Simulation summary

Formula, System, Theory, Remark, Result
amorphous SiO2 with 4.1 OH/nm², "reaction [C2H3O2]* + Hf(OiPr)4 → OiPr* + [C2H3O2]Hf(OiPr)3 (Hf(OiPr)4 = tetraisopropoxohafnium) at a full inhibitor layer of acetic acid (bound by AcOH + OH* → C2H3O2* + H2O; 3.4 per nm²), 1.45 nm² supercell", HSE06-D3(BJ)//r2SCAN+rVV10, not checked against measurements; an unconfirmed saddle; one patch of a glass that a learned potential made; the slab has a lower form, transition-state energy relative to the separated reactants -0.61 eV; energy barrier with respect to the adsorbed state 0.83 eV
clean (0001) surface of ruthenium, "reaction AlMe2(OiPr) → AlMe(OiPr)* + Me* (AlMe2(OiPr) = isopropoxodimethylaluminium) at a full inhibitor layer of bis(dimethylamino)dimethylsilane (bound by SiMe2(NMe2)2 → SiC6H17N2* + ½ H2; 1.9 per nm²), less one molecule per cell,, 1.57 nm² supercell", r2SCAN+rVV10, "not checked against measurements; from a constrained structure, not a true saddle", transition-state energy relative to the separated reactants -2.34 eV; energy barrier with respect to the adsorbed state 0.02 eV
bare W(110), "reaction Hf(NMe2)4 → C8H23HfN4* + H* (by C-H scission; Hf(NMe2)4 = tetrakis(dimethylamido)hafnium) at a full inhibitor layer of N,N-dimethylaniline (bound by PhNMe2 → C8H10N* + ½ H2; 2.0 per nm²), less one molecule per cell,, 1.48 nm² cell", r2SCAN+rVV10, not checked against measurements, "transition-state energy relative to the separated reactants -0.85 eV; energy barrier with respect to the adsorbed state 0.42 eV; change in transition-state energy due to the inhibitor (inhibited − uninhibited, most favorable site on each) 2.77 eV; reaction energy with the products still adsorbed, referenced to the separated reactants -2.02 eV"
amorphous Si3N4 surface with 4.3 NH2 nm⁻² and 4.3 NH nm⁻², "reaction N-[C4H8O]* + Hf(MeCp)2Me(OMe) → N-Hf(MeCp)2(OMe)* + [C4H8O]Me* (Hf(MeCp)2Me(OMe) = methoxo(methyl)bis(methylcyclopentadienyl)hafnium) at a full inhibitor layer of butanal (bound by butanal → C4H8O*; 0.9 per nm²), 1.16 nm² supercell", r2SCAN+rVV10, "not checked against measurements; a structure isn't fully relaxed; from a constrained structure, not a true saddle; its edge-sharing tetrahedra may be unusually reactive; one patch of a glass that a learned potential made; the slab has a lower form", transition-state energy relative to the separated reactants 3.41 eV; energy barrier with respect to the adsorbed state 4.49 eV